HSE06 hybrid DFT run on Sc2Zr3N4 (P-3m1), Bi substituting for Sc, 1 in 8 finished: substitution energy = 8.07 eV
r2SCAN meta-GGA run on AgLa3Mg2 (P4/mmm), Au-for-Ag substitution, sublattice concentration 1/4 finished: substitution energy = -1.20 eV